We ran r2SCAN meta-GGA on V(In)× in In₂Ti₅N₃ (R-3m, #166) (μ_In at the In-rich limit) and found that its defect formation enthalpy ΔH_f is 1.72 eV.
We ran r2SCAN meta-GGA on TaPd4Au4 (I4/mmm) and found that its formation energy per atom is -0.26 eV per atom.
When Ca₇Ni₁₂WO₃₂ (P1, #1) is calculated with r2SCAN+U, the calculated density is 4.85 g cm⁻³ and the signed distance to the hull of all other phases (positive above) is 83 meV per atom.
When BN (Fmm2, #42) is calculated with DD-r2SCANH, the offset of the lowest direct gap above the band gap computed with DD-r²SCANH is 1.31 eV.
When Cs₆Mn₃Cl₁₄ (P3, #143) is calculated with r2SCAN+U+rVV10, the calculated band gap E_g is 0.39 eV.
When a substitutional vanadium impurity at the lutetium site in LuBiO₄ (P2/c, #13) is calculated with the study of a defect in HSE06 (on r2SCAN's structures), the HSE06 depth of the defect's deepest level from the nearer band edge is 0.71 eV.
When Zn₁₈IrW₁₇N₃₆ (P1, #1) is calculated with r2SCAN meta-GGA, the formation energy per atom is -0.34 eV per atom.
We ran r2SCAN meta-GGA on Cs₂CaF₄ (I4/mmm, #139) and found that its calculated density is 4.23 g cm⁻³, its signed distance to the hull of all other phases (positive above) is -2 meV per atom and its E_coh is 4.48 eV per atom.
When GaTe (I4/mmm, #139) is calculated with r2SCAN+rVV10, the formation energy per atom is -0.20 eV per atom. In experiments on GaTe (C2/m), the formation enthalpy is -78 kJ/mol, or -0.40421 eV/atom (298 K, calorimetry).
We ran r2SCAN+rVV10 on the (10-17) surface of Bi2Sb2Te3Se3 (R3m) and found that its surface energy per unit area is 0.46 J/m^2.
When the (001) stannite CuZn₂GaSe₄ surface (I-42m, #121) (sites: 1) is calculated with RPA, on RPBE's structures, the CO adsorption energy (RPA) is -0.07 eV.
When interstitial H in Ni5Ge2 (P63cm) is calculated with r2SCAN meta-GGA, the interstitial hydrogen binding energy is -0.36 eV, the volume change on inserting one H atom is 2.6 Å³ and the M_tot(host cell + one H atom) − M_tot(host cell) is 0.00 μ_B.